Calculated properties

1. SrMnV2O7 in P2_1: PBE+U a 5.327 Å, unit cell dimension b 10.93 Å, length of lattice vector c 5.534 Å, ∠(a, c) of the conventional cell 92.50 °
2. LiYSeTe in P3m1: AM05 (remark: doubtful: it includes the strain energy of another functional's geometry) formation energy from the elements -1.5 eV atom⁻¹